Simulation summary

r2SCAN+rVV10 run on clean (110) surface of tantalum, reaction [C6H5N]H* + HfCl4 → [C6H5N]HfCl3* + HCl at a full inhibitor layer of aniline (bound by aniline → C6H6N* + ½ H2; 2.4 per nm²), 1.23 nm² supercell finished: Bader charge of the reacting N atom at the transition state = -1.39 e, Bader charge of the reacting H atom at the transition state = 0.34 e, Bader charge of the reacting Hf atom at the transition state = 2.39 e, Bader charge of the reacting Cl atom at the transition state = -0.41 e
optB88-vdW//r2SCAN+rVV10 run on amorphous HfO2 with 6.7 OH per nm², reaction O-[C4H12NSi]* + Hf(NO3)4 → O-Hf(NO3)3* + [C4H12NSi]NO3 at a full inhibitor layer of bis(dimethylamino)dimethylsilane (bound by SiMe2(NMe2)2 + H* → SiC4H12N* + C2H7N; 1.7 per nm²), 1.19 nm² cell (remark: not checked against measurements; one patch of a glass that a learned potential made) finished: reaction energy (from the separated reactants to the adsorbed products) = -0.49 eV, reaction energy (from the separated reactants to the separated products) = -0.04 eV
rev-vdW-DF2//r2SCAN+rVV10 run on bare Ru(0001), reaction Ni(dmap)2 → C10H23N2NiO2* + H* (by C-H scission; Ni(dmap)2 = bis(1-dimethylamino-2-propoxo)nickel), 1.57 nm² cell (remark: r2SCAN+rVV10 missed its lab check on barriers; its electronic state is in doubt) finished: transition-state energy (relative to the separated reactants) = -2.32 eV
transition-state theory on optB88-vdW//r2SCAN+rVV10 run on bare W(110), MoCl5 adsorbed on a full inhibitor layer of 1-octanethiol (bound by OctSH → C8H17S* + ½ H2; 6.1 per nm²), 1.48 nm² cell, gas at 10 Pa (remark: not checked against measurements; the adsorbed precursor is ionized, so this holds only at about one per cell; with estimated vibrations) finished: log10 of the equilibrium fractional coverage by the intact molecule, ignoring reactions (400 °C) = -6.8